- Ir3Ga (space group Cmmm): HSE06 hybrid DFT cell volume per atom 14.0 Å³/atom
- Nb2WHfC4 (space group Pmmm): r2SCAN meta-GGA cell volume per atom 11.3 Å³/atom
- MgLiCsTe2 (space group C2/m): r2SCAN meta-GGA cell volume per atom 35.2 Å³/atom
- VRb2KO4 (space group I-42m), at 2.5 GPa: r2SCAN meta-GGA cell volume per atom 19.2 Å³/atom
- AlGaO3 (space group R3m), at 1 GPa: PET-MAD-S 1.6+D3(BJ) (machine-learned potential) cell volume per atom 9.7 Å³/atom
- Co4Nb3TaGe4 (space group P-43m): DFT-LDA cell volume per atom 14.6 Å³/atom
- BaFeRhP2 (space group I-4m2), +0.5% uniaxial strain along [001]: r2SCAN+rVV10 cell volume per atom 18.7 Å³/atom
- MgSrAsI (space group R-3m): HSE06+D3(BJ) cell volume per atom 30.2 Å³/atom
- Zr3As4 (space group I-43d): HISS cell volume per atom 19.1 Å³/atom
- ordered SnS1.5Te0.5 (space group P-3m1), ε_biax = +1% in the (0001) plane: r2SCAN+D3(BJ) cell volume per atom 26.0 Å³/atom
- bismuth oxytelluride (Bi2O2Te) (space group I4/mmm): r2SCAN meta-GGA cell volume per atom 20.4 Å³/atom
- BeZn4Se2Te3 (space group Cm): HSE06 hybrid DFT cell volume per atom 25.2 Å³/atom